Calculated properties

According to rev-vdW-DF2, the reaction Ta((CH3)3CN)(N(CH3)2)2(NH)* → Ta((CH3)3CN)(N(CH3)2)2* + NH* on N-terminated ε-TaN(10-11) (remark: this method puts whole depositions too far uphill) has a reaction energy (each species adsorbed separately) of -1.11 eV.
According to optB88-vdW//rev-vdW-DF2, *CHCHCHCCHO → *CHCHCHCCO + *H over Cu(111) (remark: not checked against measurements) has a reaction energy (each species adsorbed separately) of 0.55 eV.
According to RPBE//rev-vdW-DF2, the surface reaction SiClF2(ads) → SiF2(ads) + Cl(ads) on C49-TiSi2(021) with Si termination (lattice parameters a < c < b) (remark: not checked against measurements) has a reaction energy (each species adsorbed separately) of -0.30 eV.
At the rev-vdW-DF2 level, *HCOOH → *COOH + *H over Mo(111) (remark: not checked against measurements) shows a reaction energy (each species adsorbed separately) of -0.33 eV.